First-principles data

Q: What does r²SCAN give for H at the Rh(111)/α-Al2O3(0001) coincidence interface with Al-terminated α-Al2O3 (lowest-energy site, one solute atom per 0.75 nm², 3:1 surface unit cell match, twist angle 30°, Al2O3 strain -2.2% and -2.2%) (remark: an idealized interface, with no sites tried inside the Al2O3; the host has moments that may be an artifact)?
A: The shortest H-Rh distance from the solute is 1.85 Å and the Voronoi volume of the H solute is 7.4 Å³.